Computed values

| compound | space group | case | theory | remark | net spin within the atom's Voronoi cell [electrons] |
|---|---|---|---|---|---|
| 3C-SiC | F-43m | Ag incorporated on the Si sublattice, 3C polytype, charge +1, spin 1, about C3v symmetry, nucleus: Ag with 4 C at 2.13 to 2.14 Å, part of the defect, 2.13 Å from the atom with the most spin | r2SCAN on HSE06 geometries | - | 0.281 |
| m-HfO2 | - | W–H complex (W_Hf–H_i), charge +1, spin 1, about C1 symmetry, nucleus: Hf with 7 O at 2.04 to 2.25 Å, 3.36 Å from the atom with the most spin, the lower in isotropic coupling's size of 2 such | PBEsol on HSE06 geometries | - | 0.009 |
| diamond cubic Si | Fd-3m | Au on Si's site next to Ge on Si's site, charge +1, spin 1, about Cs symmetry, nucleus: Si with 3 Si at 2.34 to 2.37 Å and 1 Au at 2.43 Å, 2.43 Å from the atom with the most spin, mean of 2 alike | r2SCAN on HSE06 geometries | the ground state is unsure | 0.231 |